* Hf3AlN(010) surface (Cmcm, no. 63), half a plane of Al termination above 2 Hf: r2SCAN surface energy 2.24 J m⁻²
* C32H22F10N2O6 (P-1, no. 2), small electron polaron: r2SCAN+rVV10 (remark: the carrier may be free) E_trap 0.39 eV, depth of the level below the bottom of the conduction band 0.82 eV, lattice deformation energy 0.43 eV